DFT results

Task: estimate the r2SCAN+D4 result for Ba3LiZn2Cd3Ga6 [C2] (remark: doubtful: it includes the strain energy of another functional's geometry).
Answer: energy of formation -0.35 eV/atom